{"formula": "clean InP(110) surface", "case": "reaction H2O(g) → OH* + H* (dissociative adsorption; OH goes to the In atom and H to the P atom) at two bonded surface atoms (bare In and bare P), 1.47 nm² surface cell", "xc": "r2SCAN+rVV10", "post-reaction bond distance R(O-In) of the newly formed bond [Å]": 2.20, "post-reaction bond distance R(H-P) of the newly formed bond [Å]": 1.42}